formula, symmetry, system, method, remark, result
Zr2MnHg, "P4/mmm, No. 123", at 7.5 GPa, HSE06, -, DOS near E_F (about ±0.2 eV) 0.583 states/eV per atom; average Fermi velocity 3.721 10⁵ m/s
Y2Au6Al, C2/m, -, PBEsol, doubtful: it relaxed to a cell whose proportions differ from the given one's by over 8%, DOS near E_F (about ±0.2 eV) 0.390 states/eV per atom